DFT results

crystal	space group	case	functional	volume [Å³/atom]
Rh7Ag	Fm-3m	+2.4% biaxial strain in the (001) plane	r2SCAN+rVV10	14